DFT results

Within r2SCAN shifted to the HSE06 gap, PbC₄O₄ (I4₁/amd, #141) is found to have a no(589 nm) of 1.71 and an index of refraction for c-polarized light (589 nm) of 2.11. Within r2SCAN, PdPtF₆ (palladium platinum fluoride) (P2₁/c, #14) is found to have a b-axis hole effective mass of 2.8 m_e, a mh at 12° to [100] of 3.0 m_e and a hole effective mass at 12° from the normal to the ab plane of 6.6 m_e. Within r2SCAN, TiNbAlC (titanium niobium aluminum carbide) (P6̄m2, #187) is found to have a partial DOS of Ti 3d states at EF per eV and Ti atom of 0.65, a partial DOS of Nb 4d states at EF per eV and Nb atom of 0.43, a partial DOS of Al 3p states at EF per eV and Al atom of 0.12 and a partial DOS of C 2p states at EF per eV and C atom of 0.034. Within r2SCAN, VNbCAs (P3̄m1, #164) is found to have a reflectance at a wavelength of 450 nm of 45 %, a reflectance at a wavelength of 550 nm of 51 %, a reflectance at a wavelength of 633 nm of 56 % and a reflectance at a wavelength of 650 nm of 57 %. ScRb₃Si₂O₇ (P6₃/mmc, #194) was studied in r2SCAN, where its electron effective mass in the ab plane equals 0.72 m_e and its effective electron mass in the c direction equals 0.57 m_e. Ba₃Pu₄O₁₂ (barium plutonium oxide) (C2/m, #12) was studied in r2SCAN+U, where its formation energy equals -3.2 eV/atom. Ac2H2SeS (P-3m1) was studied in r2SCAN, where its average electron effective mass equals 0.40 m_e. Within r2SCAN, Fr2KAmF6 (Fm-3m) is found to have a 2p orbital population per F atom (occupied states) of 5.6 and a fluorine 2p band centre (filled states only, valence band top at zero) of -4.72 eV. Within r2SCAN+rVV10, CsUSe₂ (cesium uranium selenide) (R3̄m, #166) is found to have a L* of 44, a colour parameter a* of 0.00, a b* value of -11 and a CIELAB chroma of 11. Within r2SCAN, La₂ZrRh₄Ge₃ (lanthanum zirconium rhodium germanide) (P4̄m2, #115) is found to have a L* of 74, a colour parameter a* of 0.00, a b* value of 3 and a CIELAB chroma of 3. Within r2SCAN, intermetallic MnFeCo₄Ga₂ (R3̄m, #166) is found to have a V/N of 11 Å^3/atom. Within r2SCAN, Pd7SnSi2 (I4/mmm) is found to have an average atomic basin volume of palladium from Bader analysis of 17.0 Å³, an average atomic basin volume of tin from Bader analysis of 16.0 Å³ and an average atomic basin volume of silicon from Bader analysis of 10.2 Å³. SiBr₃ (C2/m, #12) was studied in HSE06, where its computed band-gap energy equals 5.1 eV. CdBa₂O₂I₂ (C2/m, #12) was studied in r2SCAN+rVV10, where its absolute value of eQV_zz/h at the iodine nucleus equals 107 MHz and its highest NQR transition frequency for I equals 28.6 MHz. Within r2SCAN+U, MnHfTiO6 (P42nm) is found to have a compression modulus of 230 GPa. Na₂ThNpN₄ (sodium thorium neptunium nitride) (P2/m, #10) was studied in HSE06, where its computed minimum direct band gap equals 1.96 eV.